crystal	space group	case	functional	result
tetragonal TaTiNbMo5	#107	-	HSE	calculated energy band gap 0.00 eV
orthorhombic V2Cu3Ni3	#47	+2.4% uniaxial strain along [010]	TASK	magnetic moment 0.66 Bohr magnetons per atom